Relaxed structures from a DFT study of Ti on In's site at the P core of the 30° Shockley partial in InP (F-43m)

They can include metastable forms and reference structures, such as a clean host or a free molecule. Learned potentials proposed many of the starting structures, and made any amorphous part.

The defect in the dipole's cell (In287P288Ti, charge +1), relaxed in r2SCAN:
576
Lattice="22.3452 -20.4671 0.9988 21.172 20.4671 -0.9253 0 0 16.707" pbc="T T T"
P 13.009 9.791 -0.405
In 27.551 7.219 -0.257
P 27.517 9.777 -0.257
In 15.437 10.633 -0.274
In 29.912 10.646 -0.342
P 17.874 6.348 -0.226
P 25.142 6.373 -0.196
In 20.302 7.207 -0.191
P 20.277 9.764 -0.206
In 22.694 10.62 -0.203
P 15.47 13.192 -0.248
P 22.7 13.178 -0.163
In 17.895 14.043 -0.171
In 25.106 14.032 -0.199
In 25.218 3.818 -0.136
P 17.97 16.6 -0.077
P 25.139 16.59 -0.115
In 20.394 17.47 -0.056
In 22.942 0.415 0.022
Ti 15.829 0.464 0.041
P 13.647 -0.439 0.135
P 18.302 -3.835 0.219
In 20.714 -2.996 0.174
In 27.999 -2.979 0.235
In 13.582 -3.052 0.301
P 30.53 -7.225 0.392
P 32.977 -3.74 0.368
In 11.188 -6.563 0.484
In 32.951 -6.318 0.483
P 11.248 -4.036 0.49
P 8.747 -7.274 0.619
In 6.355 -3.01 0.737
In 35.419 -2.926 0.849
P 6.433 -0.443 0.864
In 4.089 0.468 0.991
P 42.971 -0.439 1.101
In 40.574 0.424 1.168
P 4.417 3.004 1.246
P 35.622 -0.395 1.281
In 6.862 3.84 1.303
P 6.924 6.394 1.42
In 35.927 3.883 1.519
P 10.019 -0.637 1.618
P 35.969 6.436 1.559
In 9.358 7.214 1.617
P 11.895 2.922 1.707
P 33.521 3.125 1.689
In 31.146 7.284 1.702
P 31.13 9.833 1.73
In 11.796 10.676 1.665
P 14.253 6.364 1.753
P 28.761 6.385 1.826
P 16.656 9.779 1.822
In 26.313 10.625 1.838
In 14.301 3.811 1.857
In 28.825 3.824 1.887
P 21.52 6.372 1.904
In 16.673 7.225 1.854
In 23.936 7.221 1.892
P 23.904 9.777 1.882
In 19.076 10.63 1.88
P 19.095 13.188 1.919
P 26.31 13.183 1.874
In 21.51 14.043 1.935
P 31.261 -0.454 1.977
P 19.178 2.969 1.962
P 26.423 2.968 1.956
In 21.598 3.82 1.969
P 21.573 16.602 2.028
In 23.983 17.469 1.999
P 16.852 -0.408 2.07
P 24.166 -0.443 2.109
In 19.315 0.422 2.106
In 26.571 0.415 2.07
In 12.268 0.427 2.154
P 19.534 -17.483 2.299
In 21.94 -16.619 2.251
P 22.007 -14.06 2.337
In 24.422 -13.21 2.342
In 21.999 -6.397 2.343
P 21.931 -3.84 2.269
In 17.102 -2.99 2.302
In 24.346 -2.994 2.272
In 33.508 0.658 2.332
In 17.2 -13.197 2.399
P 24.446 -10.65 2.374
P 17.202 -10.64 2.429
In 19.61 -9.797 2.379
In 26.866 -9.805 2.418
P 19.584 -7.237 2.365
P 26.857 -7.246 2.387
P 14.713 -3.848 2.424
P 29.232 -3.837 2.357
In 31.654 -2.95 2.393
In 14.754 -6.416 2.452
In 29.28 -6.393 2.461
In 9.974 -3.104 2.477
P 31.729 -10.681 2.561
In 12.374 -9.823 2.567
P 12.358 -7.268 2.611
P 34.166 -7.217 2.6
In 7.537 -6.436 2.716
In 36.601 -6.397 2.828
P 7.572 -3.881 2.774
In 7.844 0.438 2.802
P 36.662 -3.839 2.92
In 39.11 -3.007 3.018
P 2.992 -0.438 3.094
P 39.375 -0.459 3.238
In 0.599 0.436 3.159
In 36.983 0.373 3.351
P 8.145 2.935 3.373
P 37.1 2.958 3.571
In 10.596 3.73 3.746
P 10.589 6.309 3.724
In 34.773 7.264 3.664
In 32.379 3.984 3.805
P 32.343 6.513 3.794
In 13.006 7.206 3.829
P 13.011 9.779 3.767
In 29.924 10.653 3.831
In 27.555 7.233 3.915
P 27.523 9.79 3.917
In 15.435 10.637 3.901
P 15.459 13.198 3.928
P 15.531 2.973 3.978
P 30.033 2.966 3.962
In 17.958 3.826 4.037
In 25.215 3.82 4.037
P 17.891 6.377 3.954
P 25.148 6.376 3.977
In 20.312 7.226 3.989
P 20.289 9.781 3.97
In 22.704 10.634 3.974
P 22.719 13.193 4.012
In 17.885 14.042 4.009
In 25.128 14.051 3.977
In 30.119 0.387 4.105
P 22.808 2.969 4.064
P 17.949 16.599 4.112
P 25.198 16.614 4.058
In 20.37 17.465 4.125
P 27.725 -0.452 4.196
P 20.543 -0.438 4.188
In 15.658 0.433 4.233
In 22.952 0.418 4.177
P 23.137 -17.472 4.337
In 25.556 -16.611 4.341
In 20.72 -2.989 4.347
In 18.319 -16.63 4.397
P 25.631 -14.054 4.435
In 20.796 -13.209 4.432
P 23.208 -7.243 4.44
P 18.314 -3.83 4.385
P 25.562 -3.845 4.381
In 27.983 -2.993 4.42
P 13.23 -0.438 4.37
P 18.39 -14.066 4.474
In 28.053 -13.205 4.501
P 20.812 -10.647 4.467
P 28.092 -10.643 4.518
In 16.001 -9.805 4.528
In 23.227 -9.801 4.459
P 15.976 -7.249 4.524
In 18.375 -6.393 4.451
In 25.628 -6.401 4.464
P 32.992 -3.728 4.543
In 13.472 -2.992 4.489
P 13.601 -10.657 4.622
In 30.519 -9.791 4.629
P 30.534 -7.22 4.568
In 11.113 -6.365 4.674
In 32.955 -6.31 4.659
P 11.058 -3.769 4.69
P 8.733 -7.258 4.796
In 6.439 -2.997 4.904
In 35.46 -2.969 5.02
P 6.753 -0.437 4.991
In 4.302 0.429 5.133
In 33.593 0.651 5.131
P 42.893 -0.442 5.288
In 40.5 0.428 5.371
P 4.453 2.983 5.411
P 35.842 -0.471 5.484
In 6.887 3.821 5.462
P 6.937 6.382 5.582
In 35.953 3.891 5.677
P 35.977 6.442 5.74
In 9.366 7.211 5.783
In 11.799 10.674 5.835
P 11.843 2.889 5.924
P 33.564 3.103 5.862
P 14.233 6.362 5.945
In 31.138 7.292 5.9
P 31.126 9.837 5.912
In 14.271 3.802 6.04
In 28.812 3.828 6.029
P 28.754 6.388 5.998
In 16.66 7.223 6.029
P 16.652 9.78 5.997
In 26.311 10.619 6.015
P 19.191 2.978 6.131
P 26.412 2.968 6.13
In 21.605 3.826 6.146
P 21.528 6.378 6.08
In 23.941 7.221 6.066
P 23.903 9.776 6.059
In 19.075 10.63 6.056
P 19.098 13.187 6.091
P 26.3 13.174 6.058
In 21.513 14.046 6.106
P 31.464 -0.382 6.18
P 21.579 16.604 6.192
In 23.988 17.479 6.155
P 16.965 -0.434 6.275
P 24.127 -0.445 6.293
In 19.36 0.43 6.269
In 26.525 0.414 6.267
In 21.925 -16.614 6.43
P 19.517 -17.48 6.476
P 22.001 -14.055 6.516
In 24.414 -13.198 6.52
P 19.577 -7.23 6.547
In 21.991 -6.393 6.523
P 14.71 -3.861 6.541
P 21.919 -3.836 6.452
P 29.258 -3.813 6.531
In 17.097 -2.987 6.463
In 24.334 -2.993 6.452
In 17.207 -13.192 6.576
P 17.203 -10.636 6.613
P 24.446 -10.64 6.551
In 19.609 -9.79 6.559
In 26.868 -9.794 6.597
P 26.866 -7.234 6.564
In 14.755 -6.419 6.609
In 29.291 -6.375 6.637
In 31.682 -2.905 6.569
In 12.101 0.409 6.57
P 31.732 -10.684 6.733
In 12.373 -9.832 6.703
P 12.359 -7.28 6.699
P 34.165 -7.22 6.774
In 7.526 -6.454 6.905
In 9.923 -3.104 6.918
In 36.599 -6.401 7.017
P 7.528 -3.905 6.997
P 36.651 -3.844 7.127
In 39.09 -2.993 7.207
P 3.015 -0.426 7.186
In 7.684 0.451 7.228
In 0.616 0.437 7.277
P 39.318 -0.441 7.461
In 36.923 0.452 7.605
P 8.093 2.969 7.579
P 9.935 -0.629 7.74
P 37.102 3.008 7.761
In 34.76 7.275 7.841
In 10.556 3.753 7.937
P 10.577 6.328 7.905
P 13.009 9.794 7.947
In 32.363 3.898 7.953
P 32.351 6.453 7.961
In 12.996 7.225 8.008
In 29.907 10.637 8.012
P 15.557 2.979 8.145
P 29.994 2.998 8.128
P 17.897 6.392 8.127
In 27.55 7.215 8.097
P 20.287 9.785 8.147
P 27.513 9.772 8.096
In 15.438 10.636 8.079
P 15.471 13.195 8.105
In 30.168 0.45 8.209
P 22.809 2.968 8.245
In 17.97 3.844 8.199
In 25.218 3.818 8.218
P 25.142 6.373 8.158
In 20.317 7.232 8.162
In 22.701 10.63 8.151
P 22.701 13.186 8.191
In 17.895 14.045 8.182
In 25.107 14.035 8.155
P 25.133 16.591 8.239
P 27.768 -0.435 8.342
P 17.971 16.602 8.277
In 20.394 17.471 8.298
P 20.525 -0.43 8.395
In 15.854 0.448 8.39
In 22.934 0.415 8.377
P 23.143 -17.473 8.501
In 25.564 -16.612 8.498
In 20.699 -2.983 8.528
P 13.523 -0.483 8.493
In 18.332 -16.62 8.583
P 25.635 -14.055 8.599
In 20.799 -13.201 8.613
P 20.816 -10.639 8.645
In 23.23 -9.795 8.638
P 23.212 -7.236 8.616
In 18.359 -6.388 8.634
In 25.632 -6.392 8.639
P 18.29 -3.827 8.569
P 25.57 -3.835 8.554
In 13.543 -3.04 8.649
In 27.993 -2.978 8.589
P 18.394 -14.058 8.655
In 28.061 -13.218 8.665
P 28.094 -10.653 8.69
In 15.984 -9.8 8.706
P 15.954 -7.241 8.703
P 30.531 -7.226 8.744
P 32.978 -3.741 8.721
P 13.574 -10.633 8.8
In 30.52 -9.798 8.802
In 11.174 -6.575 8.837
In 32.953 -6.32 8.835
P 11.226 -4.056 8.846
P 8.736 -7.286 8.973
In 6.346 -3.006 9.091
In 35.42 -2.927 9.202
P 6.399 -0.441 9.223
In 4.064 0.471 9.346
P 42.972 -0.438 9.455
In 40.574 0.424 9.522
P 35.623 -0.395 9.634
P 4.411 3.005 9.599
In 6.858 3.839 9.656
P 6.923 6.394 9.773
In 35.927 3.883 9.872
P 35.969 6.436 9.912
P 9.978 -0.639 9.983
P 33.521 3.125 10.042
In 9.358 7.214 9.967
In 11.797 10.678 10.017
P 11.893 2.926 10.067
P 14.246 6.389 10.115
In 31.145 7.281 10.056
P 31.129 9.829 10.084
In 14.297 3.837 10.192
In 28.824 3.822 10.241
P 28.76 6.383 10.181
In 16.671 7.236 10.204
In 23.939 7.224 10.246
P 16.657 9.79 10.178
P 23.905 9.779 10.236
In 19.078 10.637 10.234
In 26.313 10.624 10.191
P 26.306 13.181 10.228
P 31.26 -0.454 10.329
P 19.182 2.98 10.306
P 26.422 2.967 10.311
In 21.598 3.826 10.321
P 21.525 6.379 10.257
P 19.096 13.193 10.274
In 21.511 14.046 10.29
In 26.563 0.414 10.427
P 21.572 16.604 10.383
In 23.982 17.47 10.355
P 24.155 -0.44 10.47
In 12.24 0.417 10.489
In 19.342 0.434 10.488
In 21.939 -16.618 10.604
P 21.921 -3.833 10.622
In 24.338 -2.991 10.627
P 16.94 -0.421 10.555
P 19.534 -17.482 10.652
P 22.007 -14.058 10.69
In 24.422 -13.209 10.694
P 24.446 -10.65 10.726
In 19.607 -9.786 10.736
P 19.576 -7.224 10.723
P 26.856 -7.245 10.738
In 21.993 -6.391 10.698
P 29.231 -3.837 10.709
In 17.095 -2.977 10.661
In 31.653 -2.95 10.745
In 33.508 0.658 10.683
In 17.2 -13.195 10.753
P 17.201 -10.638 10.782
In 26.866 -9.804 10.769
In 14.749 -6.412 10.801
In 29.28 -6.393 10.812
P 14.708 -3.852 10.761
In 9.96 -3.106 10.825
P 31.73 -10.681 10.914
In 12.373 -9.828 10.92
P 12.356 -7.275 10.96
P 34.167 -7.216 10.953
In 7.533 -6.439 11.068
P 7.561 -3.886 11.128
In 36.602 -6.397 11.182
In 7.827 0.432 11.152
P 36.663 -3.839 11.273
In 39.111 -3.007 11.372
P 2.986 -0.437 11.456
In 0.594 0.437 11.517
P 39.377 -0.459 11.592
In 36.984 0.373 11.704
P 8.136 2.932 11.728
P 37.101 2.958 11.925
In 34.774 7.264 12.018
In 10.585 3.737 12.084
P 10.584 6.316 12.08
P 32.344 6.513 12.148
P 13.009 9.789 12.127
In 32.379 3.983 12.159
In 12.999 7.219 12.183
In 29.924 10.652 12.184
P 15.527 2.981 12.324
P 30.033 2.966 12.316
P 17.89 6.379 12.304
P 25.148 6.376 12.333
In 20.312 7.227 12.339
In 27.555 7.233 12.27
P 20.289 9.782 12.324
P 27.523 9.79 12.272
In 15.435 10.639 12.257
In 22.704 10.634 12.328
P 15.459 13.2 12.284
In 25.129 14.051 12.331
P 22.807 2.969 12.418
In 17.955 3.828 12.374
In 25.215 3.82 12.392
P 22.719 13.193 12.367
In 17.885 14.043 12.365
P 25.199 16.614 12.414
P 27.726 -0.452 12.549
In 30.12 0.386 12.457
P 17.95 16.6 12.468
In 20.37 17.466 12.481
P 20.545 -0.437 12.579
In 15.64 0.443 12.593
In 22.955 0.419 12.553
P 23.135 -17.472 12.69
In 25.553 -16.61 12.694
P 25.562 -3.846 12.731
In 20.719 -2.989 12.708
P 13.22 -0.443 12.717
In 18.32 -16.63 12.75
P 18.39 -14.066 12.828
P 25.63 -14.053 12.788
In 20.796 -13.209 12.784
P 20.813 -10.646 12.818
In 23.228 -9.802 12.811
P 23.208 -7.243 12.79
In 18.371 -6.382 12.817
In 25.629 -6.402 12.816
P 18.306 -3.814 12.756
In 13.471 -2.996 12.82
In 27.984 -2.994 12.772
In 28.053 -13.204 12.853
P 28.092 -10.643 12.87
In 16.001 -9.803 12.882
P 15.974 -7.246 12.874
P 30.535 -7.219 12.921
P 32.992 -3.728 12.895
P 13.602 -10.657 12.976
In 30.519 -9.791 12.981
In 11.113 -6.37 13.02
In 32.956 -6.31 13.012
P 11.06 -3.775 13.033
P 8.732 -7.259 13.148
In 6.441 -2.998 13.26
In 35.46 -2.969 13.373
P 6.757 -0.438 13.351
In 4.305 0.429 13.49
In 33.594 0.651 13.483
P 42.893 -0.442 13.648
In 40.5 0.428 13.727
P 35.842 -0.471 13.837
P 4.451 2.984 13.765
In 6.883 3.824 13.811
P 6.934 6.384 13.936
In 35.953 3.892 14.031
P 35.978 6.442 14.095
In 9.361 7.215 14.136
P 33.565 3.102 14.215
In 11.796 10.678 14.193
P 11.839 2.897 14.275
P 14.232 6.366 14.301
In 31.139 7.294 14.254
P 31.127 9.84 14.265
In 14.257 3.812 14.366
In 28.814 3.829 14.383
P 21.521 6.371 14.432
P 28.755 6.389 14.353
In 16.661 7.216 14.379
In 23.937 7.219 14.421
P 16.652 9.774 14.353
P 23.902 9.774 14.413
In 19.074 10.626 14.41
In 26.312 10.62 14.369
P 19.098 13.183 14.446
P 26.304 13.176 14.412
P 31.467 -0.382 14.532
P 19.181 2.97 14.476
P 26.414 2.969 14.484
In 21.602 3.819 14.498
In 21.513 14.044 14.46
P 21.581 16.602 14.547
In 23.99 17.478 14.51
In 19.342 0.428 14.649
In 26.535 0.415 14.623
P 24.141 -0.448 14.654
P 19.517 -17.48 14.83
In 21.925 -16.615 14.784
P 21.927 -3.843 14.804
In 17.092 -2.991 14.843
In 24.342 -2.997 14.807
P 16.87 -0.388 14.758
P 22.002 -14.056 14.868
In 17.207 -13.193 14.929
In 24.415 -13.199 14.874
P 24.447 -10.641 14.903
In 19.611 -9.794 14.912
In 26.869 -9.795 14.95
P 19.581 -7.234 14.9
P 26.867 -7.235 14.916
In 21.997 -6.399 14.877
P 14.707 -3.858 14.883
P 29.26 -3.814 14.883
In 31.684 -2.905 14.922
In 12.129 0.422 14.902
P 17.203 -10.636 14.967
In 14.758 -6.424 14.961
In 29.292 -6.376 14.989
P 31.73 -10.681 15.088
In 12.375 -9.83 15.057
P 12.36 -7.277 15.05
P 34.164 -7.217 15.13
In 7.532 -6.45 15.258
In 9.942 -3.104 15.259
In 36.598 -6.4 15.372
P 7.543 -3.899 15.35
P 36.65 -3.844 15.481
P 3.022 -0.427 15.545
In 39.09 -2.993 15.561
In 0.622 0.436 15.634
In 7.717 0.455 15.573
P 39.316 -0.441 15.816
P 8.097 2.973 15.929
In 36.923 0.452 15.959
P 9.986 -0.624 16.088
P 37.102 3.007 16.115
In 34.761 7.276 16.194
In 10.555 3.76 16.288
In 32.365 3.9 16.306
P 10.575 6.332 16.259
P 32.352 6.455 16.314
In 12.994 7.222 16.365
P 15.523 2.853 16.481
P 29.997 3 16.481
In 30.175 0.452 16.563
P 22.807 2.966 16.598
In 17.963 3.795 16.557
P 20.531 -0.443 16.746
P 27.778 -0.435 16.696
P 23.145 -17.474 16.856
In 18.332 -16.621 16.937
In 25.565 -16.613 16.853
P 25.577 -3.838 16.908
P 18.394 -14.059 17.008
P 25.634 -14.056 16.954
In 20.8 -13.206 16.965
In 28.059 -13.217 17.02
P 28.093 -10.653 17.045
P 20.819 -10.645 16.996
In 23.233 -9.799 16.991
P 23.217 -7.241 16.969
In 18.365 -6.401 16.988
In 25.636 -6.395 16.992
In 15.985 -9.802 17.06
P 15.955 -7.239 17.057
P 13.574 -10.631 17.154
In 30.518 -9.797 17.158
